Computed values

| Compound | Case | Theory | Remark | C_Q(¹⁷O) [MHz] |
|---|---|---|---|---|
| reduced-density amorphous InGaZnO4 (ρ = 5.53 g cm⁻³) | O atom (bonded to 2 In, 1 Ga and 1 Zn at 1.81 to 2.42 Å), no defects, quench #5 | HSE06 on r2SCAN geometries | such values missed their lab check; a learned potential made the glass | 2.45 |